compound, system, method, remark, log10(R_Pt(111)/R_SiO2) for uptake at 150 °C, log10(R_Pt(111)/R_SiO2) for uptake at 250 °C, log10(R_Pt(111)/R_SiO2) for uptake at 350 °C
bare Pt(111) versus amorphous SiO2 with 4.1 OH per nm², "initial uptake of (cyclopentadienyl)tris(dimethylamido)hafnium with no inhibitor, precursor at 10 Pa", transition-state theory on optB88-vdW//r2SCAN+rVV10 (no better than guessing on published processes), "r2SCAN+rVV10 missed its lab check on sticking probabilities; first steps on ideal surfaces, not a film's selectivity; one patch of a glass that a learned potential made; the slab has a lower form; this approach missed its lab check on selectivity; uptake on Pt(111) may be too high", 0.0, 0.0, 0.0